Calculated properties

Compound	Symmetry	Case	Method	Remark	Formation energy per atom [eV atom⁻¹]
ordered NbAs0.25P0.75	Cc	Cc ordering, 50% unlike pairs	PBE	doubtful: it includes the strain energy of another functional's geometry	-0.9
Ga3P2As	Cm	-	PBEsol	-	-0.4
Sc6BiSb	P-6m2	-	PBE	-	-0.4
Sn3P4	P63/m	-	PET-MAD-S 1.6 (machine-learned potential)	-	0.2